LDA predicts that H6 K2 Pd1 [Fm3̄m] has a Voigt-Reuss-Hill Poisson ratio ν_VRH of 0.289, a vL (polycrystal) of 3.616 km/s, a transverse wave speed cT in a polycrystalline solid of 1.971 km/s and a Debye temperature derived from elastic moduli of 273.7 K.
r2SCAN gives Ba1 Se4 Sr1 Ti1 [P2₁/m] a volume per atom of 30.7 Å3/atom.
HSE06 gives ordered Ga₀.₆₂₅Al₀.₃₇₅Sb₀.₅As₀.₅ [Amm2] (uniaxial strain ∥ [100]: +3%, transverse dimensions constant) a calculated Eg of 0.70 eV.
vdW-DF-cx predicts that Ga1 Nb1 Ni2 [P4/mmm] has a heat of formation of -0.31 eV atom⁻¹.